DFT results

Crystal, Case, Functional, Al 2p3/2 binding energy shift relative to the substrate peak [eV], Initial-state contribution to the Al 2p3/2 core-level shift relative to the substrate peak [eV], Final-state (screening) contribution to the Al 2p3/2 binding energy shift from the substrate line [eV]
clean (0001)-oriented α-Al2O3 surface, "surface Al atom (bonded to 3 O, and to N of the adsorbate; 0.3 Å above the adsorbate-free surface's top heavy atom) beside intact adsorbed pyridine, θ = 0.73 nm⁻²", r2SCAN ΔSCF on r2SCAN+rVV10 geometries, -0.53, -0.82, 0.29